DFT results

## reaction Ru(EtCp)(dmpd)* → Ru(CH3C(CH)CHC(CH2)CH3)(EtCp)* + H* on Ru(0001) precovered with 0.6 dmpd per nm², 1.59 nm² cell, dmpd: 2,4-dimethylpentadienyl
RPBE//rev-vdW-DF2 results
remark: it binds differently on the clean surface
change in transition-state energy from the clean surface, with both energies relative to the gas: 1.08 eV

## a Ge dangling bond (backed by two Ge and one O) with P in place of the Ge near the interface of HfO2 on Ge(001), 0.3 Å into the Ge from interface 2, the lower (001) face of Ge against HfO2
TASK results
remark: one site in one model; shallow levels aren't counted; includes a wider rearrangement of the stack
stable defect charge at E$_F$ − E$_V$ = 0, with E$_V$ that of Ge: 0.00 e
q(E$_F$ = E$_C$), Ge: -2 e

## amorphous InGaZnO4 with 6.9 OH per nm², reaction O-H* + Ru(EtCp)2 → O-Ru(EtCp)* + EtCpH (Ru(EtCp)2 = bis(ethylcyclopentadienyl)ruthenium) at a full inhibitor layer of (dimethylamino)trimethylsilane (bound by SiMe3(NMe2) + H* → SiC3H9* + C2H7N; 3.4 per nm²), 1.16 nm² cell, gas at 10 Pa
transition-state theory on rev-vdW-DF2//r2SCAN+rVV10 results
remark: not checked against measurements; crowded by its periodic images; from a constrained structure, not a true saddle; one patch of a glass that a learned potential made; the slab has a lower form; with estimated vibrations
activation energy for reaction out of the adsorbed state from the Arrhenius equation at 250 °C: 5.15 eV
log k (base 10, k in s⁻¹) for the surface reaction from the adsorbed state at 250 °C: -36.9

## SiH$_3$F_ads → SiH$_3$_ads + F_ads on silicon-terminated CoSi$_2$(111)
RPBE//rev-vdW-DF2 results
transition-state energy relative to the adsorbed reactant: 1.00 eV
E$_a$,app (from the gas-phase reactant): 1.09 eV

## an isolated pair of neutral Sr and Pt atoms, lowest electronic state found, spin-unrestricted
scalar-relativistic r2SCAN results
⟨S²⟩ at 0.8 Å: 0.01
⟨S²⟩ at 0.9 Å: 0.00
⟨S²⟩ at 1 Å: 0.00
⟨S²⟩ at 1.1 Å: 0.00
⟨S²⟩ at 1.2 Å: 0.00
⟨S²⟩ at 1.3 Å: 0.00

## the reaction Cu(CH3)* + H* → Cu* + CH4* on Cu(111)
rev-vdW-DF2 results
remark: this method puts whole depositions too far uphill
reaction energy for separately adsorbed reactants and products: -0.57 eV

## bare TiN(100) surface, bis(ethylcyclopentadienyl)ruthenium adsorbed on a full inhibitor layer of hexafluoroacetylacetone (enol) (bound by Hhfac → C5HO2F6* + ½ H2; 2.8 per nm²), slab cell with a surface area of 1.78 nm²
optB88-vdW//r2SCAN+rVV10 results
remark: not checked against measurements; its electronic state is in doubt
ΔE$_{ads}$ for the molecularly adsorbed state (negative = stable): -0.85 eV

## pair of neutral Ga and Cs atoms in vacuum, best candidate found for the electronic ground state
scalar-relativistic r2SCAN results
highest occupied one-electron energy level at an internuclear separation of 0.7 Å: -3.10 eV
highest occupied one-electron energy level at an internuclear separation of 0.8 Å: -3.17 eV
highest occupied one-electron energy level at an internuclear separation of 0.9 Å: -3.20 eV
highest occupied one-electron energy level at an internuclear separation of 1 Å: -3.30 eV
highest occupied one-electron energy level at an internuclear separation of 1.1 Å: -3.39 eV
highest occupied one-electron energy level at an internuclear separation of 1.2 Å: -3.44 eV

## OH-terminated amorphous SiO$_2$ (4.1 OH nm⁻²), C atom (in C12H33HfN4; bonded to 3 H and N; C-N 1.44 Å; one of 3 alike) of reacted Hf(NEtMe)4 (turned into C12H33HfN4 (with H from the slab, on O)), coverage 0.69 × 10¹⁴ cm⁻²
r2SCAN ΔSCF on r2SCAN+rVV10 geometries results
remark: not checked against measurements; one small patch, and a learned potential made the glass; the surface is metastable, as it has a lower form; other products may be lower
binding-energy offset of the C 1s photoemission line from that of C bonded to one N and 3 H in Hf(NMeEt)4 gas: -0.90 eV
initial-state contribution to the C 1s core-level shift relative to C bonded to 3 H and N in gas-phase Hf(NEtMe)4: -0.23 eV
final-state term ΔE$_{final}$ of the C 1s binding-energy shift from C with 3 H and one N as nearest neighbours in Hf(NEtMe)4 vapour: -0.67 eV

## P21/c-phase ZrO$_2$ with 12.5% of cation sites Gd, 6.25% of cation sites Ti and 3.12% of O sites vacant to compensate charge, 0 GPa, Zr$_{26}$Gd$_4$Ti$_2$O$_{62}$ quasirandom supercell, single configuration
DFT (LDA) results
remark: not checked against measurements
smallest of the three pseudocubic lattice parameters: 5.127 Å
second-longest pseudocubic lattice parameter: 5.203 Å
largest pseudocubic lattice parameter: 5.230 Å

## amorphous Si$_3$N$_4$, surface groups: 4.3 NH$_2$/nm² + 4.3 NH/nm², bis(ethylcyclopentadienyl)ruthenium adsorbed on a full inhibitor layer of pivalic acid (bound by tBuCOOH + NH2* → C5H9O2* + NH3; 3.4 per nm²), slab cell with a surface area of 1.16 nm²
ωB97M-V//r2SCAN+rVV10 results
remark: not checked against measurements; one patch of a glass that a learned potential made; the slab has a lower form
ΔE$_{ads}$ for the molecularly adsorbed state (negative = stable): -0.73 eV

## epitaxial Ti strained to the in-plane lattice of Au(100), 2 ML coverage
r2SCAN+rVV10 results
WF: 4.10 eV
min. distance, first deposited layer to substrate gold atoms: 2.82 Å
surface-layer spin moment per atom, magnitude, from Hirshfeld analysis: 0.87 μB
ε$_d$ − E$_F$ (top layer): 1.18 eV

## Al$_2$O$_3$ on In$_{0.5}$Ga$_{0.5}$As(001) (cation-term.), O atom (bonded to 3 Al at 1.76 to 1.90 Å; 4.1 Å from the defect's centre; 2.8 Å into the amorphous Al2O3 from the interface) at an O vacancy (charge 0; 5.8 Å into the amorphous Al2O3 from the interface) in a stack
PBEsol ΔSCF on HSE06 geometries results
remark: atoms' shifts narrowly missed their lab check; one small model of the interface; the alloy is an ordered stand-in
O 1s binding energy shift relative to the average inside the defect-free amorphous Al$_2$O$_3$: -0.57 eV
initial-state contribution to the O 1s core-level shift relative to the mean line position inside defect-free amorphous Al$_2$O$_3$: -0.34 eV
final-state relaxation component of the oxygen 1s photoemission shift from the average line inside the amorphous Al$_2$O$_3$ before the defect is introduced: -0.23 eV

## the reaction CHCHCHCHCH* + O* → CHCHCHCHC* + OH* on Co(0001)
r2SCAN+rVV10//rev-vdW-DF2 results
remark: not checked against measurements
reaction energy for separately adsorbed reactants and products: 0.24 eV

## interstitial O atom in a TiN(001)/amorphous Ta$_2$O$_5$/TiN(001) structure with 5.2 O/nm² added, interface 1, 2.3 Å on the electrode side, density per area 8.6×10¹³ cm⁻²
DFT-r2SCAN results
remark: one site in one model; the defect moves or rebonds away from this site
minimum bond length at the O atom (O–Ti bond): 2.13 Å
Bader charge on O: -1.42 e

## CCCHCC* dissociation into CHCC* and C2* on the Al/Rh-terminated RhAl(110) surface
optB88-vdW//rev-vdW-DF2 results
remark: not checked against measurements
reaction energy for separately adsorbed reactants and products: 0.74 eV

## Ir(CH$_2$CHCH$_2$)* ⟶ Ir(CH$_2$CCH$_2$)* + H* at the Si-terminated (011) facet of IrSi (lattice constants b < a < c)
rev-vdW-DF2 results
remark: this method puts whole depositions too far uphill
reaction energy for separately adsorbed reactants and products: 0.71 eV

## the reaction MoBr2* → MoBr* + Br* on Mo(321)
RPBE//rev-vdW-DF2 results
transition-state energy relative to the adsorbed reactant: 0.05 eV

## nonpolar orthorhombic Pbcn polymorph of HfO$_2$ at an Ti cation fraction of 6.25%, epitaxial constraint: polar phase (111), biaxial strain +3%, orientation of lowest energy for this phase, 1 SQS, Hf$_{30}$Ti$_2$O$_{64}$
DFT (LDA) results
remark: not checked against measurements
smallest of the three pseudocubic lattice parameters: 4.944 Å
second-longest pseudocubic lattice parameter: 5.122 Å
largest pseudocubic lattice parameter: 5.502 Å

## epitaxial Ir strained to the in-plane lattice of Pt(111), 2 ML coverage
r2SCAN+rVV10 results
remark: the slab's magnetism may be an artefact
WF: 5.59 eV
min. distance, first deposited layer to substrate platinum atoms: 2.73 Å
Bader charge q per atom, first atomic layer: 0.13 e
surface-layer spin moment per atom, magnitude, from Hirshfeld analysis: 0.00 μB
ε$_d$ − E$_F$ (top layer): -2.32 eV

## gas-phase reaction Co(Me-amd)2 → Co + CH3NC(CH3)N(CH3)N(CH3)C(CH3)NCH3, Me-amd: N,N'-dimethylacetamidinate
ωB97M-V//PBE0-D3(BJ) results
remark: not checked against measurements; a ground state's spin is unsure
heat of reaction, ΔH, at 298 K: 419.1 kJ mol⁻¹

## perovskite SrHfO3 with 2 Y for Sr and 1 Sr vacancy in 8 formula units, lowest arrangement found, stress-free, space group Pm
r2SCAN+rVV10 results
remark: not checked against measurements
theoretical E$_{gap}$: 4.83 eV

## hydroxylated wurtzite ZnO(10-10), with 3.0 terminal OH, 3.0 bridging OH and 3.0 H2O per nm², surface O atom (bonded to H and 3 Zn; donating an H bond to O; 1.6 Å below the surface's top heavy atom; one of 4 alike)
r2SCAN on r2SCAN+rVV10 geometries results
ground-state Bader charge of O: -1.30 e
Bader charge of O with the core hole (hole charge included): -0.83 e

## pair of neutral Cl and Cr atoms in vacuum, lowest-energy state found, zero impact parameter, as a function of c.m. collision energy
scalar-relativistic PBE0 results
remark: not checked against measurements
distance of closest approach r$_0$ at E = 1 eV: 1.632 Å
distance of closest approach r$_0$ at E = 3 eV: 1.563 Å
distance of closest approach r$_0$ at E = 10 eV: 1.410 Å
distance of closest approach r$_0$ at E = 30 eV: 1.189 Å
distance of closest approach r$_0$ at E = 100 eV: 0.913 Å
distance of closest approach r$_0$ at E = 300 eV: 0.699 Å